Simulation summary

Q: What does ωB97M-V/C-PCM//B3LYP-D4 give for the wet-etch step in which aqueous OH⁻ breaks the Y-O bond of the Y₂O₃ cluster model YCl₂(H₂O)-OY(OH)₂(H₂O) (3 further explicit waters, etchant at 1 mol/L, hydrolysis) (remark: this method missed its lab check; includes the metal's uptake of water; the metal may hold too few waters; forms with a further bridge, which can be much lower, were left out)?
A: The relative Gibbs energy of the pre-reactive complex (25 °C, separated reactants as zero) is -161.2 kJ mol⁻¹ and the relative free energy of the product complex (PC) at 25 °C, with the sum of the isolated reactants set to zero is -81.5 kJ mol⁻¹.

Q: What does DFT (r2SCAN) give for the N_O–N_O pair in hexagonal La₂O₃ [P3̄m1, #164] (in its lowest form at each charge) (remark: the supercell may bias an open shell's anisotropy; not checked against measurements)?
A: The lowest principal value of the force dipole tensor at defect charge q = +2, Fermi level at the top of the valence band (positive when it dilates the crystal) is 9.7 eV, the middle eigenvalue of the elastic dipole tensor, charge state +2, E_F at the valence band maximum (positive for lattice expansion) is 11.9 eV and the maximum principal elastic dipole, charge +2, E_F − E_VBM = 0 (positive for expansion) is 12.9 eV.

Q: What does ωB97X-D3(BJ) give for the pre-reactive complex in the gas-phase reaction of WCl₅ with CH₃CH(CH₃)OH forming W(CH₃CH(CH₃)O)Cl₄ and HCl (doublet)?
A: The entropy minus the summed entropies of the isolated reactants, all at 1 bar and 298 K is -165.5 J/(mol K), the Hirshfeld charge of the first reactant fragment is -0.27 e and the α minus β electron population on the first reactant's atoms is 0.98.

Q: What does HSE06 on r²SCAN geometries give for an O atom (bonded to 1 In and 2 Ga; 2.50 Å from the defect) at interstitial H (charge -1; as H on metal; nearest metals Ga at 1.5 Å, Ga at 2.7 Å, In at 2.8 Å, Ga at 3.0 Å and Ga at 3.0 Å) in amorphous oxide with a metal composition of In:Ga:Zn = 1:2:1 (remark: such values missed their lab check; a learned potential made the glass; usually not the lowest form at this charge; includes a lasting rearrangement of the glass)?
A: The ¹⁷O quadrupole coupling constant (C_Q) is 5.68 MHz.

Task: estimate the transition-state theory on rev-vdW-DF2//r²SCAN+rVV10 result for the reaction O-[C5H13O2Si]* + Hf(NMe2)4 → O-Hf(NMe2)3* + [C5H13O2Si]NMe2 (Hf(NMe2)4 = tetrakis(dimethylamido)hafnium) at a full inhibitor layer of trimethoxy(propyl)silane (bound by Si(nPr)(OMe)3 + H* → SiC5H13O2* + CH4O; 2.8 per nm²), less one molecule per cell, on a-SiO₂ with a surface OH coverage of 4.1 per nm² (1.45 nm² cell, gas at 10 Pa) (remark: not checked against measurements; an unconfirmed saddle; one patch of a glass that a learned potential made; the slab has a lower form; with estimated vibrations).
Answer: log10 of the net rate per site in s⁻¹ at 150 °C, ignoring competing reactions -22.9, log10 of the net rate per site in s⁻¹ at 250 °C, ignoring competing reactions -19.4 and log10 of the net rate per site in s⁻¹ at 350 °C, ignoring competing reactions -16.9

Q: What does ωB97M-V//ωB97X-D3(BJ) give for gaseous HSCH2CH2SH (name: 1,2-ethanedithiol)?
A: The E(cation//cation) − E(cation//neutral) is -0.80 eV.

Task: estimate the DFT-PBEsol result for Ba-doped SrTiO₃ perovskite (4 Ba replacing Sr per 8 f.u.) (one quasi-random cell, (001) film at -2% biaxial strain, space group P42mc, pseudocubic axes a ≤ b) (remark: the same calculation in PBEsol on the r2SCAN+rVV10 structure missed its lab check; for one orientation of the dopants).
Answer: electronic dielectric constant along a 6.22, clamped-ion permittivity along the b axis 6.22 and ε_∞ (E ∥ c) 5.43

Q: What does PBEsol on HSE06 geometries give for the V_Zn–Ga_Zn pair in GaInO₄Zn [P2/m, #10] (Ga and Zn ordered in rows, charge 0, spin 1/2, about Cs symmetry, nucleus: In with 6 O at 2.14 to 2.22 Å, 3.98 Å from the atom with the most spin) (remark: this charge is never the stable one)?
A: The C_Q(¹¹⁵In) is 150 MHz and the Voronoi atomic spin population ρ is 0.000 electrons.

Q: What does LAK on r²SCAN geometries give for an O atom (bonded to 2 In and 2 Ga; 3.70 Å from the defect) at interstitial H (charge -1; as H on metal; nearest metals Ga at 1.8 Å, In at 2.0 Å, In at 2.7 Å, In at 3.1 Å and In at 3.4 Å) in amorphous In-Ga oxide (In:Ga = 1:1) (remark: such values missed their lab check; a learned potential made the glass; usually not the lowest form at this charge; includes a lasting rearrangement of the glass)?
A: The ¹⁷O quadrupole coupling constant (C_Q) is 2.27 MHz.

Q: What does r²SCAN+rVV10//rev-vdW-DF2 give for the reaction Me-amd* → CH3NC(CH3)NCH2* + H* on Ir(111) (Me-amd: N,N'-dimethylacetamidinate) (remark: not checked against measurements)?
A: The reaction energy relative to isolated adsorbed species, without coadsorbate interactions is -0.44 eV.

Task: estimate the r²SCAN+rVV10 result for wz-AlN with a cation-site B concentration of 16.7% ((0001) film at +1% biaxial strain, one quasi-random Al40B8N48 cell, uniform polarization reversal through the layered hexagonal structure) (remark: not checked against measurements).
Answer: ferroelectric switching energy barrier 326.9 meV per formula unit and ΔE between final and initial polarization states, E_final − E_initial, with dopants kept on their original sites 1.6 meV per formula unit

Q: What does HSE06-D3(BJ)//r²SCAN+rVV10 give for the etch step (*O)(*Si)(*SiCl)SiCl + HCl(g) → (*O)(*SiCl)SiCl2 + *SiH (HCl breaking the Si-Si back bond; O inserted in one of its back bonds) on Si(100)-2×1 with the dangling bond of every dimer atom saturated by one Cl (1.18 nm² cell) (remark: r2SCAN+rVV10 missed its lab check on barriers; a lower path may exist)?
A: The reaction barrier measured from the adsorbed initial state is 2.02 eV, the energy of the transition state with respect to the infinitely separated reactants is 1.86 eV, the energy barrier for the reverse reaction is 2.36 eV and the overall reaction barrier, taken as the greatest climb from any state to one after it is 2.02 eV.